Calculated properties

Li7Ge2 (#65) | DFT (r2SCAN) | width of the photon-energy range with hyperbolic dispersion: 0.44 eV | absorptive part ε2 of the interband dielectric function averaged from 800 to 2500 nm: 11
Y2PdCu2 (#12) | DFT (r2SCAN) | ħω_p (intraband, unscreened): 3.65 eV | minimum Drude plasma frequency over polarization directions: 3.18 eV | lowest plasmon energy: 12.36 eV | negative of the ratio of the real to the imaginary part of the permittivity at 633 nm: 0.53 | percentage of solar radiation absorbed by an opaque slab: 38 % | visible light transmittance of a 10 nm film: 35 %